Relaxed structures from a DFT study of a free-standing 0.67 nm thick (100) film of NbP (I41md); 4 atomic layers, with 2.6 F atoms/nm² adsorbed in an ordered layer on the top face

They can include metastable forms, forms that only their symmetry keeps from distorting, and reference structures, such as a clean host or a free molecule. Many lattices were held, and may come from another functional.

A film (1 F, 8 Nb and 8 P atoms), relaxed in PBEsol:
17
Lattice="3.3501 0 0 0 11.4742 0 0 0 20" pbc="T T F"
P 3.346 1.849 7.304
P 1.671 10.093 7.422
Nb 1.671 5.84 7.897
Nb 3.346 8.311 7.853
Nb 3.346 11.408 8.789
Nb 1.671 2.777 8.996
P 3.346 4.691 9.295
P 1.671 7.572 9.537
P 1.671 10.619 10.521
P 3.346 1.79 10.559
Nb 3.346 8.793 10.982
Nb 1.671 5.408 11.086
F 3.345 6.873 11.942
Nb 1.671 2.54 12.194
Nb 3.346 11.4 12.181
P 3.346 4.289 12.624
P 1.671 9.592 12.843

A film (1 F, 8 Nb and 8 P atoms), relaxed in PBEsol:
17
Lattice="3.3501 0 0 0 11.4742 0 0 0 20" pbc="T T F"
P 3.347 1.861 7.421
P 1.672 10.29 7.529
Nb 1.67 6.023 7.728
Nb 3.347 8.489 7.743
Nb 1.67 2.934 8.976
Nb 3.347 11.47 8.989
P 3.345 4.926 9.16
P 1.672 7.737 9.408
P 3.345 1.966 10.582
P 1.672 10.656 10.809
Nb 1.67 5.736 10.958
Nb 3.347 8.677 11.03
Nb 1.669 2.813 12.212
Nb 3.347 0.202 12.368
P 3.344 4.587 12.443
P 1.67 7.589 12.567
F 3.349 11.196 14.202

A film (1 F, 8 Nb and 8 P atoms), relaxed in PBEsol:
17
Lattice="3.3501 0 0 0 11.4742 0 0 0 20" pbc="T T F"
P 3.296 1.888 7.359
P 1.622 10.314 7.522
Nb 1.621 6.077 7.757
Nb 3.297 8.522 7.787
Nb 1.621 2.959 8.906
Nb 3.297 0.044 8.96
P 3.296 4.929 9.145
P 1.622 7.758 9.462
P 3.296 2.045 10.537
P 1.622 10.758 10.775
Nb 1.621 5.695 10.933
Nb 3.297 8.804 10.986
Nb 3.297 0.336 12.224
Nb 1.621 2.8 12.208
P 1.623 7.655 12.435
P 3.296 4.607 12.45
F 1.627 7.618 14.046

A film (1 F, 8 Nb and 8 P atoms), relaxed in PBEsol:
17
Lattice="3.3501 0 0 0 11.4742 0 0 0 20" pbc="T T F"
P 3.344 1.855 7.37
P 1.669 10.277 7.517
Nb 1.669 6.022 7.703
Nb 3.344 8.478 7.74
Nb 1.669 2.936 8.92
Nb 3.344 -0.001 8.972
P 3.344 4.92 9.138
P 1.669 7.709 9.406
P 3.344 2.011 10.527
P 1.669 10.619 10.765
Nb 1.669 5.709 10.957
Nb 3.344 8.646 11.021
Nb 3.344 0.317 12.207
Nb 1.669 2.699 12.222
P 3.344 4.519 12.392
P 1.669 7.574 12.564
F 1.669 0.869 13.621

A film (1 F, 8 Nb and 8 P atoms), relaxed in r2SCAN:
17
Lattice="3.3501 0 0 0 11.4742 0 0 0 20" pbc="T T F"
P 3.344 1.873 7.342
P 1.669 10.29 7.448
Nb 1.669 6.025 7.667
Nb 3.344 8.476 7.702
Nb 3.344 0.011 8.936
Nb 1.669 2.93 8.913
P 3.344 4.922 9.122
P 1.669 7.705 9.384
P 3.344 2.001 10.544
P 1.669 10.624 10.774
Nb 1.669 5.718 10.984
Nb 3.344 8.637 11.032
Nb 3.344 0.311 12.234
Nb 1.669 2.689 12.258
P 3.344 4.522 12.442
P 1.669 7.581 12.591
F 1.669 0.844 13.67

A film (1 F, 8 Nb and 8 P atoms), relaxed in PBEsol:
17
Lattice="3.3501 0 0 0 11.4742 0 0 0 20" pbc="T T F"
P 3.346 1.781 7.357
P 1.671 10.216 7.468
Nb 1.671 5.942 7.642
Nb 3.346 8.415 7.659
Nb 1.671 2.85 8.917
Nb 3.346 11.397 8.934
P 3.346 4.848 9.08
P 1.671 7.653 9.321
P 3.346 1.903 10.535
P 1.671 10.57 10.72
Nb 1.671 5.669 10.875
Nb 3.346 8.586 10.945
Nb 1.671 2.762 12.15
Nb 3.346 0.168 12.258
P 3.346 4.538 12.368
P 1.671 7.528 12.492
F 1.671 11.372 13.634

A film (1 F, 8 Nb and 8 P atoms, net moment 0.2 μB), relaxed in r2SCAN:
17
Lattice="3.3501 0 0 0 11.4742 0 0 0 20" pbc="T T F"
P 3.346 1.811 7.324
P 1.671 10.229 7.396
Nb 1.671 5.931 7.617
Nb 3.346 8.419 7.622
Nb 1.671 2.845 8.914
Nb 3.346 11.416 8.886
P 3.346 4.847 9.082
P 1.671 7.647 9.3
P 3.346 1.888 10.552
P 1.671 10.586 10.718
Nb 1.671 5.682 10.91
Nb 3.346 8.589 10.95
Nb 1.671 2.768 12.171
Nb 3.346 0.153 12.293
P 3.346 4.547 12.439
P 1.671 7.554 12.516
F 1.671 11.283 13.665
